DFT results

DFT (PBE) predicts that a sheet of MoSSe (-1% biaxial strain in its plane) (remark: without LO-TO splitting) has an ω<sub>max</sub>(Γ) of 433 1/cm. revPBE predicts that orthorhombic Sn<sub>2</sub>SiGeO<sub>8</sub> (#65) (at 4 GPa) has a theoretical bandgap of 1.79 eV.